Task: estimate the optB86b-vdW on r²SCAN geometries result for solute Y atoms in copper dialuminide (CuAl2) (space group I4/mcm) (rich limits from the elemental reference phases or the onset of spontaneous vacancy formation, neglecting secondary compound phases) (remark: the same calculation in r2SCAN missed its lab check; this route is in doubt).
Answer: equilibrium Ea for Al-vacancy-assisted diffusion from the ground-state site, Cu-rich 1.69 eV and activation energy for Al-vacancy-mediated diffusion at equilibrium under Al-rich conditions, referenced to the most stable site 1.93 eV

Q: What does RPBE on r²SCAN geometries give for solute Mg atoms in platinum dialuminide (PtAl2) (space group Fm-3m) (rich limits from the elemental reference phases or the onset of spontaneous vacancy formation, neglecting secondary compound phases) (remark: the same calculation in r2SCAN missed its lab check)?
A: The equilibrium Ea for Al-vacancy-assisted diffusion from the ground-state site, Pt-rich is 1.59 eV and the activation energy for Al-vacancy-mediated diffusion at equilibrium under Al-rich conditions, referenced to the most stable site is 2.91 eV.

Task: estimate the r2SCAN result for solute K atoms in titanium trialuminide (TiAl3) (space group I4/mmm) (rich limits from the elemental reference phases or the onset of spontaneous vacancy formation, neglecting secondary compound phases) (remark: this method missed its lab check).
Answer: equilibrium Ea for Al-vacancy-assisted diffusion from the ground-state site, Ti-rich 2.86 eV and activation energy for Al-vacancy-mediated diffusion at equilibrium under Al-rich conditions, referenced to the most stable site 4.62 eV

Q: What does r2SCAN give for solute Sc atoms in rhodium aluminide (RhAl) (space group Pm-3m) (rich limits from the elemental reference phases or the onset of spontaneous vacancy formation, neglecting secondary compound phases) (remark: this method missed its lab check)?
A: The equilibrium Ea for Al-vacancy-assisted diffusion from the ground-state site, Rh-rich is 2.23 eV and the activation energy for Al-vacancy-mediated diffusion at equilibrium under Al-rich conditions, referenced to the most stable site is 4.01 eV.